Calculated properties

Q: What does r2SCAN give for rock-salt ScSb?
A: The energy release (−ΔE) on reactive uptake of H2 is 0.11 eV per molecule and the first-step gravimetric H2 capacity is 1.81 %.

Task: estimate the r2SCAN result for A15 Nb3Ir.
Answer: energy release (−ΔE) on reactive uptake of H2 0.49 eV per molecule and first-step gravimetric H2 capacity 0.86 %

Q: What does r2SCAN give for Nb5GaSb2 (No. 140) (remark: the crystal is unstable)?
A: The energy release (−ΔE) on reactive uptake of H2 is 0.56 eV per molecule.

Task: estimate the r2SCAN result for FeB-type TiSi (No. 62).
Answer: energy release (−ΔE) on reactive uptake of H2 0.09 eV per molecule and first-step gravimetric H2 capacity 1.33 %